Computed values

At the HSE06 on r²SCAN geometries level, a Zn atom (neighbours O at 1.87, 1.99, 1.99 and 2.07 Å; nearest metal Ga at 2.93 Å; 2.57 Å from the defect) at interstitial H (charge 0; as H on metal; nearest metals Zn at 2.0 Å, Ga at 2.5 Å, Zn at 2.6 Å, Ga at 2.8 Å and Ga at 3.2 Å) in amorphous InGaZnO4 (remark: a learned potential made the glass; the structure isn't a minimum in HSE06; the isotropic part lacks core polarization; this form is never the stable one in HSE06) shows a ⁶⁷Zn isotropic hyperfine parameter A_iso of -9.9 MHz, a ⁶⁷Zn hyperfine principal value (smallest in magnitude) of -9.5 MHz, an intermediate-magnitude principal value of the ⁶⁷Zn hyperfine tensor of -9.8 MHz and a largest-magnitude principal value of the ⁶⁷Zn hyperfine tensor of -10.3 MHz.